Computed values

nickel monoboride (NiB) (space group Cmcm) (r2SCAN structure, axes a < c < b) was studied in PBEsol + Boltzmann transport with a constant relaxation time (remark: the same calculation in r2SCAN missed its lab check on Hall coefficients for a constant mean free path), where its ordinary low-field Hall coefficient R_H for B ∥ a at 295 K (negative for electrons) equals 0.488 ×10⁻¹⁰ m³/C, its low-field ordinary Hall constant at 295 K for a field applied along the b direction (positive if hole-like) equals 3.26 ×10⁻¹⁰ m³/C, its ordinary part of the weak-field Hall coefficient at 295 K for H//c (R_H < 0 if electron-like) equals 1.90 ×10⁻¹⁰ m³/C and its direction-averaged initial slope dρ_H/dB of the ordinary Hall resistivity at 295 K (negative if electron-like) equals 1.88 ×10⁻¹⁰ m³/C.
Within PBEsol + Boltzmann transport with a constant relaxation time, Ga3Pd5 (space group Pbam) (r2SCAN structure, axes c < a < b) (remark: the same calculation in r2SCAN missed its lab check on Hall coefficients for a constant mean free path; a component's sign depends on the scattering that is assumed) is found to have an ordinary low-field Hall coefficient R_H for B ∥ a at 295 K (negative for electrons) of 0.272 ×10⁻¹⁰ m³/C, a low-field ordinary Hall constant at 295 K for a field applied along the b direction (positive if hole-like) of 1.31 ×10⁻¹⁰ m³/C, an ordinary part of the weak-field Hall coefficient at 295 K for H//c (R_H < 0 if electron-like) of -1.86 ×10⁻¹⁰ m³/C and a direction-averaged initial slope dρ_H/dB of the ordinary Hall resistivity at 295 K (negative if electron-like) of -0.092 ×10⁻¹⁰ m³/C.
Pd3Tl2S2 (space group R-3m) (r2SCAN structure) was studied in r2SCAN + Boltzmann transport with a constant mean free path (remark: this method missed its lab check; a component's sign depends on the scattering that is assumed; the bands' parts of the mean Hall coefficient nearly cancel, so unequal scattering could change even its sign), where its ordinary low-field Hall coefficient R_H for B ∥ a at 295 K (negative for electrons) equals -6.67 ×10⁻¹⁰ m³/C, its ordinary part of the weak-field Hall coefficient at 295 K for H//c (R_H < 0 if electron-like) equals -1.42 ×10⁻¹⁰ m³/C and its direction-averaged initial slope dρ_H/dB of the ordinary Hall resistivity at 295 K (negative if electron-like) equals -4.92 ×10⁻¹⁰ m³/C.
BaRu4Sb12 (space group Im-3) (r2SCAN structure) was studied in r2SCAN + Boltzmann transport with a constant mean free path (remark: this method missed its lab check; the mean Hall coefficient's sign depends on the scattering that is assumed; the bands' parts of the mean Hall coefficient nearly cancel, so unequal scattering could change even its sign), where its normal Hall coefficient at 295 K (low field, negative for n-type conduction) equals 8.03 ×10⁻¹⁰ m³/C.